Q: What does r²SCAN give for orthorhombic Zr3Ir in Cmcm?
A: The unscreened plasma energy of free electrons is 3.14 eV, the least unscreened plasma energy over polarisations is 2.73 eV, the lowest plasmon is 14.59 eV, the plasmonic quality −ε1/ε2 at 633 nm is 0.14, the sunlight absorbed by an opaque piece is 38 % and the daylight through a 10 nm film is 20 %.

Task: estimate the r²SCAN result for Sr2Rh2As2N in C2/m.
Answer: width of hyperbolic range 0.00 eV and mean interband ε2 from 800 to 2500 nm 24

Q: What does HSE06 give for SmCuS2 in P21/c (remark: 4f levels left out)?
A: The computed least direct gap is 2.10 eV.

Task: estimate the r²SCAN result for tetragonal V4C in I4_1/amd.
Answer: nearest neighbours (V–C) 2.03 Å

Task: estimate the r2SCAN shifted to the HSE06 gap result for rhombohedral Mg2ScNbO6 in R3.
Answer: onset of direct absorption at 1 per μm 5.54 eV, computed onset above band gap 0.14 eV, onset of direct absorption at 10 per μm 5.60 eV, direct absorption at 589 nm 0.00 per μm and efficiency of an ideal solar cell 0.5 μm thick by direct absorption 0.0 %

Q: What does r2SCAN shifted to the HSE06 gap give for monoclinic Zn2ScAsO6 in C2/c?
A: The refractive index at long wavelengths is 1.94, the electronic permittivity is 3.75, the refractive index at 589 nm is 1.97, the birefringence at long wavelengths is 0.077, the birefringence at 589 nm is 0.079 and the Abbe number is 35.

Task: estimate the r2SCAN + spin-orbit coupling result for hexagonal Nb3TeI7 in P6_3mc.
Answer: valence spin splitting 0.00 meV and conduction spin splitting 0.00 meV

Q: What does r2SCAN+U give for triclinic Mn3Cr3Ti2O16 in P1?
A: The nearest neighbours (Cr–O) is 1.83 Å, the nearest neighbours (Ti–O) is 1.86 Å and the nearest neighbours (Mn–O) is 1.88 Å.

Q: What does r2SCAN+U give for rhombohedral Mn2Fe3W(PO4)6 in R3?
A: The energy above hull is 15 meV/atom and the density is 3.81 g/cm³.

Q: What does r²SCAN give for monoclinic Ba2PdAu in P2_1/m?
A: The field gradient Vzz (Pd) is 5.13 ×10²¹ V/m², the field gradient's asymmetry (Pd) is 0.25, the quadrupole coupling size (Pd) is 81.8 MHz and the highest NQR line (Pd) is 24.3 MHz.

Q: What does r2SCAN+rVV10 give for monoclinic C4H10BN3 in P2_1/c?
A: The mean electron mass is 5.90 electron masses.

Task: estimate the HSE06 result for tetragonal Cs2CuI2Br4 in I4/mmm.
Answer: sizes of the largest moments within atomic spheres (Cu) 0.50 μB

Q: What does r²SCAN give for tetragonal Pb6(BAs4O16)(AsO4) in P-4?
A: The hole mass (in the ab plane) is 7.7 m_e and the hole mass (along c) is 2.2 m_e.

Q: What does HSE06 give for monoclinic Tl3U2PuS6 in C2/m?
A: The computed least direct gap is 0.92 eV.

Task: estimate the r2SCAN+rVV10 result for monoclinic K2PbUS4 in P2/m.
Answer: electron mass (along b) 2.9 m_e and electron mass (along c) 4.7 m_e

Task: estimate the HSE06 result for tetragonal Pr2Pd2O5 in P4_2/m (remark: 4f levels left out).
Answer: computed least direct gap 2.98 eV

Q: What does r2SCAN+rVV10 give for monoclinic C18H14F4I2N4 in C2/m?
A: The mean electron mass is 14.00 electron masses.

Task: estimate the r²SCAN result for Eu3OsO7 in Cmcm.
Answer: mean Bader charge (Eu) 2.05 e, mean Bader charge (Os) 2.42 e and mean Bader charge (O) -1.22 e

Task: estimate the r²SCAN result for Ba3Mg2Au4Zn2 in P-3m1.
Answer: unscreened plasma energy of free electrons 3.73 eV, least unscreened plasma energy over polarisations 3.20 eV, lowest plasmon 7.88 eV, plasmonic quality −ε1/ε2 at 633 nm 0.69, sunlight absorbed by an opaque piece 34 % and daylight through a 10 nm film 32 %

Q: What does r2SCAN+U give for CePu2Br8 in Cm?
A: The sizes of spin moments (with spin-orbit coupling, Ce) is 1.12 μB and the sizes of spin moments (with spin-orbit coupling, Pu) is 5.02 μB.

Task: estimate the r2SCAN+rVV10 result for triclinic C10H18MgN12O6 in P-1.
Answer: field gradient Vzz (Mg) -0.32 ×10²¹ V/m², field gradient's asymmetry (Mg) 0.53, quadrupole coupling size (Mg) 1.53 MHz and highest NQR line (Mg) 0.436 MHz

Task: estimate the r²SCAN result for orthorhombic Nb2N in Pnnm.
Answer: plasma frequency 5.21 eV, rms Fermi velocity 5.54 ×10⁵ m/s, resistivity times mean free path 10.6 ×10⁻¹⁶ Ω m², lowest plasma frequency 4.71 eV, highest plasma frequency 5.92 eV and resistivity times mean free path along best axis 8.89 ×10⁻¹⁶ Ω m²

Task: estimate the r²SCAN result for orthorhombic Y4GaCBi in Cmcm.
Answer: volume 26 Å³ per atom

Q: What does r²SCAN give for tetragonal BaAg6P2 in P4/mmm?
A: The nearest neighbours (Ag–P) is 2.55 Å, the nearest neighbours (Ag–Ag) is 2.89 Å and the nearest neighbours (Ba–P) is 3.46 Å.

Task: estimate the r²SCAN result for monoclinic Ca2In3Si2 in C2/m.
Answer: resistivity times mean free path along worst axis 26.1 ×10⁻¹⁶ Ω m²

Q: What does r2SCAN+U give for orthorhombic Li3FeSiO5 in Pna2_1?
A: The energy of formation is -2.5 eV per atom.

Q: What does r2SCAN+rVV10 give for rhombohedral TlTbSe2 in R-3m?
A: The electrons per atom (filled shells, Tl 6s) is 1.9, the band centre from the valence band top (filled shells, Tl 6s) is -4.98 eV, the electrons per atom (filled shells, Tl 6p) is 0.9, the electrons per atom (filled shells, Tb 5d) is 1.8, the electrons per atom (filled shells, Se 4p) is 4.6 and the band centre from the valence band top (filled shells, Se 4p) is -2.70 eV.

Q: What does HSE06 give for Ra2PmPtO6 in Fm-3m (remark: 4f levels left out)?
A: The computed gap of one spin is 4.16 eV.

Task: estimate the r²SCAN result for tetragonal Ba3In2O6 in I4/mmm.
Answer: electrons per atom (filled shells, Ba 5p) 5.9, band centre from the valence band top (filled shells, Ba 5p) -10.86 eV, electrons per atom (filled shells, In 5s) 0.6, band centre from the valence band top (filled shells, In 5s) -4.89 eV, electrons per atom (filled shells, In 5p) 0.8 and band centre from the valence band top (filled shells, In 5p) -2.77 eV

Task: estimate the r²SCAN result for La4Fe in Fdd2.
Answer: states at the Fermi level per eV per atom of its element (La 5d) 0.79, states at the Fermi level per eV per atom of its element (La 4f) 0.088 and states at the Fermi level per eV per atom of its element (Fe 3d) 0.44

Task: estimate the r²SCAN result for tetragonal Bi2PdO4 in P4/ncc.
Answer: hole mass (in the ab plane) 17 m_e and hole mass (along c) 0.39 m_e

Q: What does r²SCAN give for orthorhombic CoRhPd in Cmcm?
A: The interband ε2 (3 eV) is 15 and the interband ε2 (5 eV) is 5.2.